We ran r2SCAN+rVV10 on the monoclinic polymorph of ZrO2 (space group P21/c) (film constrained in plane to the (111) net of the polar phase, biaxially strained by +3%, in its own energetically favored orientation) and found that its mean Bader charge of Zr is 2.68 e and its mean Bader charge of O is -1.34 e.